DFT results

According to PBEsol on r2SCAN geometries, the recoil ejection of F from the surface of bare buckled-dimer Ge(100)-p(2×2) + F (6.3 nm⁻²) (momentum imparted along the outward normal to the topmost atom, F, held to the surface by 1 F-Ge bond, 1.28 nm² surface cell at 0 K) (remark: the same calculation in r2SCAN missed its lab check on differences between elements' cohesive energies) has a neutral F removal energy at frozen geometry of 5.03 eV.
According to r2SCAN+rVV10 on r2SCAN geometries, the recoil ejection of AlF from the surface of AlN(0001), with three F for every four top Al atoms (kick along the outward normal to the group AlF as a whole with ligands that it shared with its neighbours, which has 3 Al-N, 1 Al-F and 1 F-Al bonds to the surface and whose Al lies 1.69 Å below the highest atom, 1.00 nm² cell at 0 K) (remark: not checked against measurements) has an unrelaxed binding energy of AlF (cost of removal as a neutral unit, all atoms fixed) of 12.09 eV.
According to r2SCAN meta-GGA, the recoil ejection of SiO from the surface of Si0.5Ge0.5(100)-(2×1), with one H on each dimer atom, then modified (added O: 6.5 per nm²) (kick along the outward normal to the group SiO as a whole with ligands that it shared with its neighbours, which has 1 Si-Ge, 2 Si-O and 1 O-Si bonds to the surface and whose Si lies 2.45 Å below the highest atom, 1.22 nm² cell at 0 K) (remark: not checked against measurements) has an unrelaxed binding energy of SiO (cost of removal as a neutral unit, all atoms fixed) of 12.45 eV.
At the r2SCAN+rVV10 on r2SCAN geometries level, the recoil ejection of N from the surface of initially bare Mo(110), then modified (added N: 1.2 per nm²) (kick along the outward normal to the N atom, which has 4 N-Mo bonds to the surface and is outermost, 0.84 nm² cell at 0 K) (remark: the same calculation in r2SCAN missed its lab check on differences between elements' cohesive energies) shows a neutral N removal energy at frozen geometry of 6.70 eV.
According to PBEsol on r2SCAN geometries, the recoil ejection of H2O from the surface of hydroxylated monoclinic ZrO2(-111), with 2.3 terminal OH, 2.3 bridging OH and 2.3 H2O per nm² (outward momentum normal to the surface imparted to the entire H2O moiety, attached via 1 O–Zr bond with its O lying 0.23 Å beneath the topmost atom, 1.33 nm² simulation cell, 0 K) (remark: not checked against measurements) has an unrelaxed binding energy of H2O (cost of removal as a neutral unit, all atoms fixed) of 1.56 eV.
At the r2SCAN+rVV10 on r2SCAN geometries level, the recoil ejection of H2O from the surface of α-quartz SiO2(0001) with 9.7 nm⁻² of geminal silanols and 4.2 nm⁻² of added HCl (outward momentum normal to the surface imparted to the entire H2O moiety, attached via 1 O–Si bond with its O lying 3.30 Å beneath the topmost atom, 1.44 nm² simulation cell, 0 K) (remark: not checked against measurements) shows an unrelaxed binding energy of H2O (cost of removal as a neutral unit, all atoms fixed) of 4.63 eV.
According to HSE06 on r2SCAN geometries, the recoil ejection of SO2 from the surface of monolayer MoS2 with 11.5 O per nm² added (T = 0 K, supercell area 1.40 nm², outward normal recoil of the whole SO2 species, with its S atom 3.55 Å deeper than the topmost atom and 2 S–O bonds to the surface) (remark: not checked against measurements) has an unrelaxed binding energy of SO2 (cost of removal as a neutral unit, all atoms fixed) of 5.02 eV.
According to r2SCAN meta-GGA, the recoil ejection of HfF from the surface of fluorinated monoclinic HfO2(001), with 7.6 bridging F per nm², then modified (added HF: 0.9 per nm²) (kick along the outward normal to the group HfF as a whole, which has 4 Hf-O and 2 Hf-F bonds to the surface and whose Hf lies 1.74 Å below the highest atom, 1.06 nm² cell at 0 K) (remark: not checked against measurements) has an unrelaxed binding energy of HfF (cost of removal as a neutral unit, all atoms fixed) of 20.76 eV.
According to r2SCAN meta-GGA, the recoil ejection of WH from the surface of tungsten (110) (clean starting surface, added hydrogen coverage 7.1 nm⁻²) (whole WH group kicked away from the surface along its normal, ligands shared with neighbours included, 10 W-W, 2 W-H and 2 H-W surface bonds, W 1.07 Å below the topmost atom, 0.85 nm² slab cell at 0 K) (remark: this method missed its lab check on differences between elements' cohesive energies) has an unrelaxed binding energy of WH (cost of removal as a neutral unit, all atoms fixed) of 10.54 eV.
According to r2SCAN meta-GGA, the recoil ejection of I from the surface of copper (111) (clean starting surface, added iodine coverage 6.1 nm⁻²) (outermost surface I, 3-fold coordinated to Cu, kicked straight out along the normal, lateral cell area 0.66 nm², 0 K) (remark: this method missed its lab check on differences between elements' cohesive energies) has a neutral I removal energy at frozen geometry of 2.84 eV.
At the r2SCAN+rVV10 on r2SCAN geometries level, the recoil ejection of Cl from the surface of initially bare TiN(111), ending in Ti, then modified (N replaced by 3 Cl: 3.2 per nm²) (kick along the outward normal to the Cl atom, which has 3 Cl-Ti bonds to the surface and is outermost, 0.93 nm² cell at 0 K) (remark: not checked against measurements) shows a neutral Cl removal energy at frozen geometry of 4.89 eV.
At the PBEsol on r2SCAN geometries level, the recoil ejection of O from the surface of fluorinated wurtzite ZnO(0001), with 5.6 bridging F per nm² (O atom 1.69 Å below the topmost atom, with 4 O-Zn bonds to the surface, recoil along the outward surface normal, 1.08 nm² cell, 0 K) (remark: not checked against measurements) shows a neutral O removal energy at frozen geometry of 7.08 eV.
According to r2SCAN+rVV10 on r2SCAN geometries, the recoil ejection of SiH2 from the surface of Si(110), with one H on each top Si atom, then modified (added HCl: 0.8 per nm²) (kick along the outward normal to the group SiH2 as a whole, which has 2 Si-Si bonds to the surface and whose Si lies 1.36 Å below the highest atom, 1.25 nm² cell at 0 K) (remark: the same calculation in r2SCAN missed its lab check on differences between elements' cohesive energies) has an unrelaxed binding energy of SiH2 (cost of removal as a neutral unit, all atoms fixed) of 5.47 eV.
At the PBEsol on r2SCAN geometries level, the recoil ejection of MgF from the surface of initially bare MgO(100) surface with O replaced by 2 F (2.8 per nm²) (kick along the outward normal to the group MgF as a whole with ligands that it shared with its neighbours, which has 3 Mg-F and 1 F-Mg bonds to the surface and whose Mg is outermost, 1.41 nm² cell at 0 K) (remark: not checked against measurements) shows an unrelaxed binding energy of MgF (cost of removal as a neutral unit, all atoms fixed) of 10.33 eV.
According to r2SCAN meta-GGA, the recoil ejection of AlF from the surface of rearranged form of amorphous Al2O3 with OH, then modified (added HF: 3.6 per nm²) (kick along the outward normal to the group AlF as a whole with ligands that it shared with its neighbours, which has 5 Al-O and 1 F-Al bonds to the surface and whose Al lies 3.63 Å below the highest atom, 1.11 nm² cell at 0 K) (remark: not checked against measurements; a learned potential made the glass) has an unrelaxed binding energy of AlF (cost of removal as a neutral unit, all atoms fixed) of 14.04 eV.
At the r2SCAN meta-GGA level, the recoil ejection of Cl from the surface of initially bare cubic TaN(100), then modified (added Cl: 1.3 per nm²) (momentum imparted along the outward normal to the topmost atom, Cl, held to the surface by 1 Cl-Ta bond, 0.77 nm² surface cell at 0 K) (remark: not checked against measurements) shows a neutral Cl removal energy at frozen geometry of 4.68 eV.
According to r2SCAN meta-GGA, the recoil ejection of Zn(SH) from the surface of zinc-blende ZnS(110), with one H2S for each top Zn, a third of them split into SH and H (T = 0 K, supercell area 1.22 nm², outward normal recoil of the whole Zn(SH) species, with its Zn atom 2.71 Å deeper than the topmost atom and 3 Zn–S bonds to the surface) (remark: not checked against measurements) has an unrelaxed binding energy of Zn(SH) (cost of removal as a neutral unit, all atoms fixed) of 5.17 eV.
At the RPBE on r2SCAN geometries level, the recoil ejection of Al from the surface of initially bare Al(110), then modified (added Cl: 4.4 per nm²) (kick along the outward normal to the Al atom, which has 7 Al-Al and 2 Al-Cl bonds to the surface and lies 2.12 Å below the highest atom, 0.90 nm² cell at 0 K) (remark: the same calculation in r2SCAN missed its lab check on differences between elements' cohesive energies) shows a neutral Al removal energy at frozen geometry of 3.50 eV.
At the r2SCAN meta-GGA level, the recoil ejection of Ga(OH2) from the surface of initially bare amorphous InGaZnO4, then modified (added HCl: 12.0 per nm²) (kick along the outward normal to the group Ga(OH2) as a whole, which has 4 Ga-O bonds to the surface and whose Ga lies 6.90 Å below the highest atom, 1.16 nm² cell at 0 K) (remark: not checked against measurements; a learned potential made the glass) shows an unrelaxed binding energy of Ga(OH2) (cost of removal as a neutral unit, all atoms fixed) of 14.37 eV.
According to r2SCAN+rVV10 on r2SCAN geometries, the recoil ejection of SiO3 from the surface of β-Si3N4(10-10) surface, modified from bare by replacing 2 N with 3 O (3.0 nm⁻²) (outward normal recoil on the SiO3 moiety as a whole, bridging ligands shared with neighbours included, surface coordination 1 Si-N/3 O-Si, Si 1.04 Å down from the highest atom, 1.32 nm² surface cell, 0 K) (remark: not checked against measurements) has an unrelaxed binding energy of SiO3 (cost of removal as a neutral unit, all atoms fixed) of 18.49 eV.